DFT results

r²SCAN predicts that Hf4TaNbC6 in C2/m has an enthalpy of formation of -1.03 eV/atom.

r²SCAN gives cubic Sr3AsCl3 in Pm-3m (remark: doubtful: two programs disagree under PBEsol) a lattice thermal conductivity (κ_xx + κ_yy + κ_zz)/3 at room temperature of 3.415 W/(m·K) and an average κ_L at room temperature (isotopically pure) of 3.432 W/(m·K).

r2SCAN+D3(BJ) gives trigonal ordered PtSe1.5Te0.5 in P3m1 an average volume per atom of 21.7 A^3/atom.

HSE gives tetragonal Ti-Ni-Cu compound TiNiCu2 in P4/nmm an enthalpy of formation of -0.16 eV/atom.

MACE-MPA-0 (machine-learned potential) predicts that orthorhombic Nb-Cu compound Nb5Cu in Cmmm has a lowest zone-centre optic mode frequency (negative when imaginary) of 92.78 cm⁻¹.

r²SCAN gives monoclinic Mg-Ni-Rh compound Mg8Ni3Rh in C2/m a Rh–neighbour distance averaged over the 8 closest atoms of 2.645 angstrom and a Ni–neighbour distance averaged over the 8 closest atoms of 2.630 angstrom.

HSE predicts that TiRh3 in P63/mmc (remark: doubtful: it includes the strain energy of another functional's geometry) has an enthalpy of formation of -0.77 eV/atom.

HSE predicts that rhombohedral cesium potassium bismuth fluoride CsK2BiF6 in R3 has an enthalpy of formation of -2.71 eV/atom.

GAM gives hexagonal yttrium rhodium aluminum germanide Y3RhAl3Ge2 in P-62m an average volume per atom of 19.4 A^3/atom.

GGA-PBEsol predicts that orthorhombic SrPbSb2O4Cl2 in Amm2 has an effective mass of electrons of 0.60 m₀.

HSE predicts that tetragonal barium rhodium antimonide BaRh2Sb2 in I4/mmm has an average DOS within approximately ±0.2 eV of the Fermi level of 0.473 states/eV per atom.

GGA-PBEsol gives hexagonal niobium cobalt germanide NbCoGe in P6_3mc an enthalpy of formation of -0.51 eV/atom.

r²SCAN gives trigonal LiScSSe in P3m1 a lowest zone-centre optic mode frequency (negative when imaginary) of 130.2 cm⁻¹.

r2SCAN+D3(BJ) predicts that trigonal BiGaSeO6 in P312 (keeping the BiGaTeO6 lattice) has a static dielectric constant ε_0 of 62.1.

GGA-PBEsol gives trigonal niobium molybdenum germanide NbMoGe2 in P3m1 a lowest zone-centre optic mode frequency (negative when imaginary) of 83.93 cm⁻¹, a 300 K lattice-scattering resistivity in the basal plane of 39.62 μΩ-cm, a c-axis electron-phonon resistivity at room temperature of 44.41 μΩ-cm, an electron-phonon coupling constant λ of 0.558 and an average distance an electron travels between collisions at room temperature of 4.894 nm.

PET-OMAD-S (machine-learned potential) gives tetragonal Ta-Nb compound Ta2Nb in I4/mmm an average volume per atom of 17.6 A^3/atom.